First-principles data

We ran LDA on trigonal Mo3SnS7Se in P3m1 and found that its heat of formation is -0.75 eV per atom. We ran PBEsol on hexagonal CrAl2 in P6/mmm and found that its heat of formation is 0.06 eV per atom. We ran PET-OMat-S+D3(BJ) (machine-learned potential) on monoclinic InSbTeSSe in Pm and found that its heat of formation is -0.19 eV per atom. We ran PBEsol on monoclinic InB3P2Sb2 in C2 and found that its heat of formation is 0.20 eV per atom. When In3Ga3AlAs7 in R3m is calculated with MACE-MPA-0 (machine-learned potential), the heat of formation is -0.30 eV per atom. When tetragonal RbK2WS4 in I-42m is calculated with HSE06, the heat of formation is -0.98 eV per atom. When tetragonal Ti4RhPd in P4/mmm is calculated with AM05, the heat of formation is -0.55 eV per atom. We ran r²SCAN on TiWSe2Te2 in P-6m2 (remark: doubtful: it includes the strain energy of another functional's geometry) and found that its heat of formation is -0.56 eV per atom.